Computed values

Q: What does HSE06 give for F on O's site next to Hf on Al's site in α-Al2O3 (R-3c) (charge -1, spin 1/2, about C1 symmetry, nucleus: O with 4 Al at 1.86 to 1.98 Å, 3.28 Å from the atom with the most spin)?
A: The smallest-magnitude principal value of the ¹⁷O hyperfine tensor is -7.99 MHz, the principal component of A(¹⁷O) with the second-largest magnitude is -8.59 MHz, the oxygen-17 hyperfine interaction tensor eigenvalue farthest from zero is -12.9 MHz and the core-polarization contribution to the ¹⁷O isotropic hyperfine coupling constant is 0.68 MHz.

Task: estimate the HSE06 result for the complex formed by an interstitial Li atom and a C dopant on an O site in β-Ga₂O₃ (C2/m) (charge 0, spin 1/2, on the O site with 4 Ga at a mean 2.01 Å, about C1 symmetry, nucleus: O with 3 Ga at 1.84 to 1.96 Å, 3.03 Å from the atom with the most spin) (remark: this charge is never the stable one).
Answer: smallest-magnitude principal value of the ¹⁷O hyperfine tensor -16.1 MHz, principal component of A(¹⁷O) with the second-largest magnitude -16.3 MHz, oxygen-17 hyperfine interaction tensor eigenvalue farthest from zero -29.9 MHz and core-polarization contribution to the ¹⁷O isotropic hyperfine coupling constant 3.29 MHz

Task: estimate the HSE06 result for the complex formed by a Sc dopant on a Hf site and a F dopant on an O site in m-HfO₂ (charge +1, spin 1/2, on the O site with 3 Hf at a mean 2.08 Å, about C1 symmetry, nucleus: O with 3 Hf at 2.04 to 2.15 Å, 2.71 Å from the atom with the most spin).
Answer: smallest-magnitude principal value of the ¹⁷O hyperfine tensor 0.70 MHz, principal component of A(¹⁷O) with the second-largest magnitude 0.88 MHz, oxygen-17 hyperfine interaction tensor eigenvalue farthest from zero -26.5 MHz and core-polarization contribution to the ¹⁷O isotropic hyperfine coupling constant 7.62 MHz

Q: What does HSE06 give for Cu on Zn's site next to Ga on Zn's site in wurtzite ZnO (P63mc) (charge +1, spin 1/2, about C1 symmetry, nucleus: O with 1 Cu at 1.92 Å and 3 Zn at 1.95 to 2.00 Å, 1.92 Å from the atom with the most spin)?
A: The smallest-magnitude principal value of the ¹⁷O hyperfine tensor is -3.76 MHz, the principal component of A(¹⁷O) with the second-largest magnitude is -4.39 MHz, the oxygen-17 hyperfine interaction tensor eigenvalue farthest from zero is -32.8 MHz and the core-polarization contribution to the ¹⁷O isotropic hyperfine coupling constant is 7.38 MHz.

Q: What does HSE06 give for the complex formed by a Ti dopant on a Hf site and a Si-on-Hf antisite in zircon-type HfSiO₄ (charge -1, spin 1/2, about Cs symmetry, nucleus: O with 1 Si at 1.63 Å, 1 Ti at 2.11 Å and 1 Hf at 2.23 Å, 2.11 Å from the atom with the most spin, mean of 2 alike)?
A: The smallest-magnitude principal value of the ¹⁷O hyperfine tensor is 3.32 MHz, the principal component of A(¹⁷O) with the second-largest magnitude is 4.31 MHz, the oxygen-17 hyperfine interaction tensor eigenvalue farthest from zero is 4.74 MHz and the core-polarization contribution to the ¹⁷O isotropic hyperfine coupling constant is -0.65 MHz.

Task: estimate the HSE06 result for the complex formed by the O vacancy and a Sc dopant on a Zr site in baddeleyite (ZrO₂) (charge +2, spin 1/2, on the O site with 3 Zr at a mean 2.09 Å, about C1 symmetry, nucleus: O with 3 Zr at 2.05 to 2.22 Å, 2.59 Å from the atom with the most spin).
Answer: smallest-magnitude principal value of the ¹⁷O hyperfine tensor -2.57 MHz, principal component of A(¹⁷O) with the second-largest magnitude -3.07 MHz, oxygen-17 hyperfine interaction tensor eigenvalue farthest from zero -46.7 MHz and core-polarization contribution to the ¹⁷O isotropic hyperfine coupling constant 12.4 MHz

Q: What does HSE06 give for the complex formed by an interstitial Li atom and a Sn dopant on a Si site in quartz (SiO₂) (P3₂21) (charge 0, spin 1/2, about C1 symmetry, nucleus: O with 1 Si at 1.59 Å and 1 Sn at 1.96 Å, 1.96 Å from the atom with the most spin)?
A: The smallest-magnitude principal value of the ¹⁷O hyperfine tensor is -57.7 MHz, the principal component of A(¹⁷O) with the second-largest magnitude is -58.0 MHz, the oxygen-17 hyperfine interaction tensor eigenvalue farthest from zero is -109 MHz and the core-polarization contribution to the ¹⁷O isotropic hyperfine coupling constant is 12.9 MHz.

Task: estimate the HSE06 result for the complex formed by a C dopant on an O site and an Al dopant on a Hf site in ordered Hf₀.₅Zr₀.₅O₂ (Pc) (polar orthorhombic phase, Hf and Zr in alternate (001) planes, charge 0, spin 1/2, on the O site with 2 Hf and 1 Zr at a mean 2.11 Å, about C1 symmetry, nucleus: O with 1 C at 1.47 Å, 1 Hf at 2.11 Å and 2 Zr at 2.25 to 2.78 Å, 1.47 Å from the atom with the most spin).
Answer: smallest-magnitude principal value of the ¹⁷O hyperfine tensor 4.10 MHz, principal component of A(¹⁷O) with the second-largest magnitude 6.25 MHz, oxygen-17 hyperfine interaction tensor eigenvalue farthest from zero -27.3 MHz and core-polarization contribution to the ¹⁷O isotropic hyperfine coupling constant 7.59 MHz

Q: What does HSE06 give for a Zn dopant on a Ge site in rutile GeO₂ (P4₂/mnm) (charge +1, spin 3/2, about C2h symmetry, nucleus: O with 3 Ge at 1.87 to 1.92 Å, 2.54 Å from the atom with the most spin, mean of 4 alike)?
A: The smallest-magnitude principal value of the ¹⁷O hyperfine tensor is 0.98 MHz, the principal component of A(¹⁷O) with the second-largest magnitude is 1.11 MHz, the oxygen-17 hyperfine interaction tensor eigenvalue farthest from zero is -5.44 MHz and the core-polarization contribution to the ¹⁷O isotropic hyperfine coupling constant is 1.65 MHz.

Task: estimate the HSE06 result for the complex formed by a Ti dopant on a Mg site and an Al dopant on a Mg site in periclase (MgO) (charge 0, spin 3/2, about C2v symmetry, nucleus: O with 1 Al at 1.99 Å and 5 Mg at 2.09 to 2.22 Å, 4.63 Å from the atom with the most spin, mean of 2 alike).
Answer: smallest-magnitude principal value of the ¹⁷O hyperfine tensor -2.70 MHz, principal component of A(¹⁷O) with the second-largest magnitude -2.73 MHz, oxygen-17 hyperfine interaction tensor eigenvalue farthest from zero -3.09 MHz and core-polarization contribution to the ¹⁷O isotropic hyperfine coupling constant -0.04 MHz

Q: What does HSE06 give for Cr on Sn's site in rutile SnO2 (P42/mnm) (charge 0, spin 1, about D2h symmetry, nucleus: O with 1 Cr at 1.96 Å and 2 Sn at 2.08 Å, 1.96 Å from the atom with the most spin, mean of 4 alike)?
A: The smallest-magnitude principal value of the ¹⁷O hyperfine tensor is 0.38 MHz, the principal component of A(¹⁷O) with the second-largest magnitude is 1.01 MHz, the oxygen-17 hyperfine interaction tensor eigenvalue farthest from zero is 6.19 MHz and the core-polarization contribution to the ¹⁷O isotropic hyperfine coupling constant is -0.91 MHz.

Q: What does HSE06 give for Zn on Ti's site in anatase TiO2 (I41/amd) (charge -1, spin 1/2, about C2v symmetry, nucleus: O with 3 Ti at 1.92 to 1.99 Å, 2.7 Å from the atom with the most spin, mean of 4 alike) (remark: this charge is never the stable one)?
A: The smallest-magnitude principal value of the ¹⁷O hyperfine tensor is -2.83 MHz, the principal component of A(¹⁷O) with the second-largest magnitude is -2.99 MHz, the oxygen-17 hyperfine interaction tensor eigenvalue farthest from zero is -21.7 MHz and the core-polarization contribution to the ¹⁷O isotropic hyperfine coupling constant is 5.16 MHz.